Computed values

| crystal | symmetry | case | functional | calculated height of the onset of absorption above the band gap with spin-orbit coupling [eV] | refractive index at 589 nm with spin-orbit coupling | birefringence at 589 nm with spin-orbit coupling |
|---|---|---|---|---|---|---|
| cesium antimony bromide (Cs<sub>3</sub>Sb<sub>2</sub>Br<sub>9</sub>) | No. 164 | gap: HSE06, wavelength: 589, thickness: 500 | an independent-particle absorption spectrum with spin-orbit coupling (r2SCAN, with HSE06's shift) | 0.09 | 2.39 | 0.001 |